Computed values

We ran PBEsol on ZrPtSi$_{2}$ in Pmn2$_{1}$, #31 and found that its lattice parameter a is 4.065 angstrom, its b-axis lattice constant is 5.748 angstrom, its lattice parameter c is 5.292 angstrom, its calculated density is 9.197 g/cm3, its mean NN distance is 2.572 angstrom and its shortest Si–neighbor distance in the first coordination shell is 2.504 angstrom.

We ran PBEsol on Bi$_{2}$ZrWO$_{8}$ in C2, #5 ((010) biaxial strain, ε = -1.2%) and found that its lattice parameter a is 7.019 angstrom, its b-axis lattice constant is 11.35 angstrom, its lattice parameter c is 5.062 angstrom, its calculated density is 8.690 g/cm3, its mean NN distance is 1.998 angstrom and its shortest Zr–neighbor distance in the first coordination shell is 1.994 angstrom.

When La$_{2}$TiCoO$_{6}$ in Fm$\bar{3}$m, #225 is calculated with PBEsol, the lattice parameter a is 7.690 angstrom, the calculated density is 7.019 g/cm3 and the mean NN distance is 2.082 angstrom.

When GaAl$_{3}$O$_{6}$ in R3, #146 is calculated with PBE, the lattice parameter a is 4.872 angstrom, the lattice parameter c is 13.24 angstrom, the calculated density is 4.513 g/cm3 and the mean NN distance is 1.887 angstrom.

We ran rev-vdW-DF2 on W$_{3}$O$_{5}$S$_{4}$ in Amm2, #38 and found that its lattice parameter a is 3.762 angstrom, its b-axis lattice constant is 7.574 angstrom, its lattice parameter c is 17.60 angstrom, its calculated density is 5.032 g/cm3 and its mean NN distance is 1.981 angstrom.

We ran rev-vdW-DF2 on CrPI in P$\bar{6}$m2, #187 and found that its lattice parameter a is 3.663 angstrom, its lattice parameter c is 12.45 angstrom, its calculated density is 4.820 g/cm3 and its mean NN distance is 2.530 angstrom.

When NaAgO in I4/mmm, #139 (+1% strain applied along the [001] axis) is calculated with PBE, the lattice parameter a is 9.540 angstrom, the lattice parameter c is 4.740 angstrom, the calculated density is 4.522 g/cm3, the mean NN distance is 2.183 angstrom, the shortest Na–neighbor distance in the first coordination shell is 2.388 angstrom and the d$_{max}$ from Na to its first coordination shell is 2.388 angstrom. Experiment gives unstrained NaAgO (I4/mmm) a = 9.52, c = 4.617 Å.

We ran PBE on TaTi$_{3}$Si$_{4}$ in Pmmm, #47 ((100) biaxial strain, ε = +0.5%) and found that its lattice parameter a is 3.578 angstrom, its b-axis lattice constant is 4.425 angstrom, its lattice parameter c is 7.606 angstrom, its calculated density is 6.024 g/cm3, its mean NN distance is 2.604 angstrom and its shortest Ti–neighbor distance in the first coordination shell is 2.586 angstrom.

When HfZr$_{5}$N$_{6}$ in Pmmm, #47 is calculated with PBEsol, the lattice parameter a is 3.211 angstrom, the b-axis lattice constant is 4.544 angstrom, the lattice parameter c is 9.646 angstrom, the calculated density is 8.478 g/cm3, the mean NN distance is 2.262 angstrom and the shortest Zr–neighbor distance in the first coordination shell is 2.268 angstrom.

We ran PBEsol on Al$_{8}$C$_{3}$Si$_{3}$ in Cm, #8 ((001) biaxial strain, ε = +3%) and found that its lattice parameter a is 19.75 angstrom, its b-axis lattice constant is 3.583 angstrom, its lattice parameter c is 6.053 angstrom, its calculated density is 2.633 g/cm3, its mean NN distance is 2.140 angstrom and its shortest Si–neighbor distance in the first coordination shell is 2.467 angstrom.

When Si$_{5}$C$_{3}$Ge$_{2}$ in I$\bar{4}$m2, #119 (P = 3 GPa) is calculated with PBE, the lattice parameter a is 3.342 angstrom, the lattice parameter c is 24.78 angstrom, the calculated density is 3.861 g/cm3 and the mean NN distance is 2.048 angstrom.

We ran PBEsol on Sn in Imma (-4.5% biaxial strain in the (001) plane) and found that its lattice parameter a is 5.408 angstrom, its b-axis lattice constant is 5.681 angstrom, its lattice parameter c is 3.314 angstrom, its calculated density is 7.745 g/cm3, its mean NN distance is 2.880 angstrom and its shortest Sn–neighbor distance in the first coordination shell is 2.880 angstrom. In experiments on unstrained Sn (body-centred tetragonal, I41/amd), the density is 7.28 g/cm³.

We ran PBE+U on CsFeZrO4 in Imm2 and found that its lattice parameter a is 6.195 angstrom, its b-axis lattice constant is 9.445 angstrom and its lattice parameter c is 10.65 angstrom.

We ran PBEsol on Co$_{3}$GeSnS$_{2}$ in R$\bar{3}$m, #166 and found that its lattice parameter a is 5.115 angstrom, its lattice parameter c is 12.97 angstrom, its calculated density is 7.325 g/cm3, its mean NN distance is 2.269 angstrom, its shortest Co–neighbor distance in the first coordination shell is 2.142 angstrom and its d$_{max}$ from Co to its first coordination shell is 2.142 angstrom.

When AlSbP2Br2 in P2/m (at 2 GPa) is calculated with PBEsol, the lattice parameter a is 4.600 angstrom, the b-axis lattice constant is 3.839 angstrom, the lattice parameter c is 7.662 angstrom, the calculated density is 4.597 g/cm3, the mean NN distance is 2.447 angstrom and the shortest P–neighbor distance in the first coordination shell is 2.115 angstrom.

We ran PBE on ZrTiGe$_{2}$ in P$\bar{6}$m2, #187 (initialized in the P$\bar{6}$m2 phase) and found that its lattice parameter a is 3.964 angstrom, its lattice parameter c is 5.617 angstrom, its calculated density is 6.177 g/cm3, its mean NN distance is 2.651 angstrom and its shortest interatomic distance involving Ti is 2.636 angstrom.